Task: estimate the ωB97M-V/SMD//B3LYP-D4 with no outer waters result for the monoanion [Sb(C6H4O7)(H2O)2]⁻ in water solution (roughly square pyramidal, singlet, ligand bound by 1 alcohol O and 2 carboxyl O; ligand, in any protonation state: citrate).
Answer: Sb IAO atomic charge 1.66 e, IAO-based charge of coordinated citrate -2.83 e, ⟨q_IAO⟩ of the H₂O ligands 0.09 e and partial charge on the most positive H atom from intrinsic atomic orbital analysis 0.430 e